We ran PBEsol on Ti substituting for Fe in ε-FeSi (P213) (6.25% Ti) and found that its cell spin magnetic moment is 2 Bohr magnetons and its largest local magnetic moment (spin contribution) is 0.402 Bohr magnetons. When Br3ClCs2Hg(100) (Immm, no. 71) (10.9 Å slab) is calculated with HSE06, the average nearest-neighbor distance is 2.962 angstrom, the extent of the slab's atomic coordinates along the surface normal is 8.690 angstrom and the shortest nearest-neighbor distance is 2.602 angstrom. We ran optB88-vdW on Sn substituting for Ge in Mg2YCu2Ge2 (R-3m) (1 in 8) and found that its DOS near E_F (about ±0.4 eV) is 0.237 states/eV per atom. We ran HSEsol on the calcium vanadium oxide Ca2VO4 (Pbam, no. 55) and found that its computed band-gap energy is 3.04 eV. When Sn incorporated on the Si sublattice (site 1 of 3) in pentatantalum trisilicide (Ta5Si3) (Fmmm, no. 69) (sublattice concentration 1/12) is calculated with HSE12s, the DOS near E_F (about ±0.4 eV) is 0.294 states/eV per atom. We ran PBEsol on the (100) surface of BaLaSi2 (Cmcm) (4.6 Å film) (remark: doubtful) and found that its DOS near E_F (about ±0.2 eV) is 0.936 states/eV per atom. When Ga substituting for Hg in Cd3HgS2Se2 (R3m) (1 in 4) is calculated with HSE06 (remark: doubtful), the substitutional energy is -0.33 eV. When Au incorporated on the Mo sublattice in beta-molybdenum monoboride (Cmcm, no. 63) (dopant: Au, 25%) is calculated with r2SCAN, the DOS near E_F (about ±0.4 eV) is 0.341 states/eV per atom.